DFT results

According to r²SCAN, a thin (110)-oriented layer of Ru2CoCuAl4 (about 8 Å thick, with Ni for the outermost Al) (remark: doubtful) has an electron work function of 4.83 eV.

According to HSE, the (010) surface of TiRu6Si5 [Cmmm] (12.4 Å film) has an electron work function of 4.90 eV.

At the GGA-PBEsol level, a thin (101)-oriented layer of BaRu2As2 (about 8 Å thick (on the ordered crystal's own axes), with Sb for the outermost As) shows an electron work function of 4.42 eV.

At the r²SCAN level, a (110) film of YScCu (about 12 Å thick (on the ordered crystal's own axes), with Zn for the outermost Cu) shows an electron work function of 3.39 eV.

According to DFT-LDA, the (10-10) surface of Sr6Pt2Pd [P-31m] (12.7 Å film) has an electron work function of 2.08 eV.

According to BLYP, a thin (10-10)-oriented layer of La3RuIn (about 13 Å thick (on the ordered crystal's own axes), with Y for the outermost La) has an electron work function of 2.07 eV.

At the HISS level, the (101) surface of Fe2Ge [I4/mmm] (11.3 Å film) (remark: doubtful) shows an electron work function of 3.63 eV.

At the DFT-LDA level, the (111) surface of Pt3O4 [#223] (4.8 Å film) shows an electron work function of 5.82 eV.

At the N12 level, the (110) surface of Ir3Se2Te4 [C2/m] (7.7 Å film) shows an electron work function of 4.72 eV.

At the r²SCAN level, the (110) surface of CoNiSi [#62] (7.3 Å film) shows an electron work function of 4.66 eV.

At the WC level, a neutral S vacancy in a sheet of Ni2Se3S (36-atom cell) (remark: doubtful) shows an electron work function of 5.29 eV.

According to r²SCAN, the (100) surface of YCoSi [#129] (3.9 Å film) has an electron work function of 3.33 eV.

At the PBEsol+SOC level, the (100) surface of BaNd2CoO5 [Immm] (3.7 Å film) shows an electron work function of 2.61 eV.

At the BLYP level, the (110) surface of MnFe2Ni3 [Amm2] (3.7 Å film) shows an electron work function of 3.40 eV.

At the BEEF-vdW level, a thin (001)-oriented layer of Ti2TaNb8 (about 12 Å thick (on the ordered crystal's own axes), with Zr for the outermost Nb) shows an electron work function of 3.46 eV.

At the DFT-LDA level, a 2D form of TaWS3Se [#6] (3 layers) (remark: doubtful) shows an electron work function of 5.83 eV.

According to r²SCAN+SOC, the (100) surface of TiRh2 [#65] (7.6 Å film) has an electron work function of 4.48 eV.

According to HSE03, the (001) surface of Sc2Ge [#129] (7.4 Å film) has an electron work function of 3.24 eV.

According to r²SCAN, the (11-20) surface of Sc2AsS [R-3m] (13.1 Å film) has an electron work function of 3.42 eV.

At the r²SCAN+SOC level, the (110) surface of Ti5Rh4Pt [#123] (6.1 Å film) shows an electron work function of 4.37 eV.

According to GGA-PBEsol, the (001) surface of TiTa2Ge6 [#21] (20.2 Å film) has an electron work function of 4.32 eV.

At the r²SCAN level, the (110) surface of Rh2CoSe6 [#12] (3.6 Å film) shows an electron work function of 4.94 eV.

According to r²SCAN, the (101) surface of Zr2Co2Sn [#127] (11.9 Å film) has an electron work function of 3.59 eV.

At the r²SCAN level, the (010) surface of La3Rh4Ga2 [C2/m] (6.3 Å film) shows an electron work function of 3.08 eV.